DFT results

Task: estimate the MACE-MPA-0 (machine-learned potential) result for InGaAl4P2As4 (space group C2/m, #12).
Answer: transverse speed of sound in a polycrystal 2.791 km/s and elastic Debye temperature 350.7 K